Computed values

one-shot HSE06 on r2SCAN+rVV10 orbitals and geometries run on isolated slab with 5 metal-atom layers built from bulk ferroelectric Pca21 HfO₂ in the (111) orientation, polar axis along c, 3 H₂O adsorbed on each surface and 1 H⁺ transferred from the positive to the negative surface per 45 Å² cell (remark: not checked against measurements; sensitive to the arrangement of H; the k-mesh can miss a band edge) finished: electron affinity from the bulk CBM at the positive polar surface = 1.57 eV, electron affinity (EA) based on the bulk conduction band edge, on the face with negative polarisation charge = 0.60 eV
HSE06 on r2SCAN+rVV10 geometries run on freestanding (110)-oriented monoclinic ZrO₂ (P21/c) thin film with a thickness of 5 cation layers, without adsorbed species (remark: not checked against measurements; the k-mesh can miss a band edge) finished: EA (bulk band edge, higher-vacuum-level surface) = 1.60 eV, E_vac − E_CBM(bulk) at the face with the lower vacuum level = 1.57 eV
one-shot HSE06 on r2SCAN+rVV10 orbitals and geometries run on freestanding (111)-oriented monoclinic Hf₀.₅Zr₀.₅O₂ (P21/c) thin film with a thickness of 5 cation layers, alternating planes of hafnium and zirconium, subjected to a biaxial strain of -3%, pristine surfaces (remark: not checked against measurements; the k-mesh can miss a band edge) finished: EA (bulk band edge, higher-vacuum-level surface) = 2.47 eV, E_vac − E_CBM(bulk) at the face with the lower vacuum level = 2.44 eV